First-principles data

1. HfSe3 (space group P21/m, no. 11), under biaxial strain of -1% in the (001) plane: rVV10 (remark: without LO-TO splitting) highest zone-center phonon 253 cm-1 [experimental value: unstrained HfSe3 (type B, P21/m): highest zone-centre phonon = 296 cm⁻¹ (Ag diatomic stretching mode, Raman scattering)]